SevenNet-0 (machine-learned potential) run on Ta2Ti4C3 (P3m1) finished: ΔEf = -0.72 eV per atom
DFT-LDA run on AlBN2 (P-4m2), +1.5% biaxial strain parallel to (110), zero out-of-plane strain finished: strain energy per atom = 7.101 meV atom⁻¹, avg. in-plane stress (+ = tension) = 9.309 GPa
r²SCAN run on β-magnesium pyrovanadate, -3% (010) biaxial strain (remark: without LO-TO splitting) finished: maximum zone-center phonon frequency (no LO-TO splitting) = 1057 cm⁻¹
r²SCAN run on V2Ru3Zn (P4/mmm), -1.6% uniaxial strain parallel to [001] finished: lowest ω_opt(Γ) (< 0 if imaginary) = 121.0 cm⁻¹
r²SCAN run on MnPd2PtO6 (Cmmm), +1.5% biaxial strain in the (001) plane finished: electronic density of states near the Fermi level (within about 0.2 eV) = 0.341 states/eV per atom, spin polarization near the Fermi level = -26.97 %, highest spin magnetic moment among all atomic sites = 4.021 μB, strain energy per atom = 3.230 meV atom⁻¹, avg. in-plane stress (+ = tension) = 3.126 GPa
HISS+SOC run on SrIrNiZn (R3m) finished: calculated band gap = 0.00 eV
rev-vdW-DF2 run on Pd6In3Ti2Ga (Cmmm) (remark: doubtful: it includes the strain energy of another functional's geometry) finished: ΔEf = -0.56 eV per atom
r2SCAN+SOC run on ordered Sn0.375Si0.125Ge0.5 (Cm), +3% uniaxial strain parallel to [001] finished: electronic density of states near the Fermi level (within about 0.2 eV) = 0.082 states/eV per atom
DFT-LDA run on Mo3N (P6_322), fixed Ti3N cell finished: electronic density of states near the Fermi level (within about 0.2 eV) = 0.692 states/eV per atom
r²SCAN run on HfTaNb2C4 (Cmmm) finished: electronic density of states near the Fermi level (within about 0.2 eV) = 0.323 states/eV per atom
r²SCAN run on CaBiSbTiO6 (R3) (remark: doubtful: two programs disagree under PBEsol) finished: hole conductivity effective mass (directional harmonic mean) = 4.842 m_e
HSE run on SrCuPb (P63/mmc) (remark: doubtful: it relaxed to a cell whose proportions differ from the given one's by over 8%) finished: mean atomic volume = 28.4 Å^3/atom
HSE run on NbW3 (Immm), at 8 gigapascals finished: mean atomic volume = 15.8 Å^3/atom
r²SCAN run on In2GeTe4 (C2/m) finished: electronic density of states near the Fermi level (within about 0.2 eV) = 0.158 states/eV per atom
HSE run on BaSF (C2/m) finished: lowest ω_opt(Γ) (< 0 if imaginary) = 71.66 cm⁻¹
DFT-LDA run on Ga2AlAs3 (P-3m1) finished: mean atomic volume = 18.3 Å^3/atom
GGA-PBEsol run on Mg4ZnS4Se (R3m) finished: mean atomic volume = 22.5 Å^3/atom
DFT-LDA run on BaCuIn (P-6m2) finished: lowest ω_opt(Γ) (< 0 if imaginary) = 100.2 cm⁻¹
r²SCAN run on Mg2GaSi (Amm2) finished: ρ(300 K) = 9.4 micro-ohm cm
PET-MAD-S 1.6 (machine-learned potential) run on Na4BaSb2 (R-3m) finished: lowest ω_opt(Γ) (< 0 if imaginary) = 59.58 cm⁻¹
GGA-PBEsol run on InGa2N2As (P3m1) finished: electronic density of states near the Fermi level (within about 0.2 eV) = 0.105 states/eV per atom, Hill-averaged shear modulus GH = 42.69 GPa, Young's modulus (Voigt–Reuss–Hill average) = 113.3 GPa, elastic stiffness coefficient c11 = 171.7 GPa, elastic stiffness coefficient c12 = 79.86 GPa, elastic stiffness coefficient c13 = 64.98 GPa
HSE run on RbNa2H3 (Immm), -0.75% uniaxial strain parallel to [001] finished: largest Na–ligand distance in the first coordination shell = 2.392 Å, mean transverse strain ε_trans = 0.159 %
rMS-RPBEl run on VCrC (P3m1) finished: electronic density of states near the Fermi level (within about 0.2 eV) = 0.559 states/eV per atom, mean magnitude of the group velocity on the Fermi surface = 3.570 10⁵ m/s
GGA-PBEsol run on Cu2GaScTe4 (I-4) finished: mean atomic volume = 28.1 Å^3/atom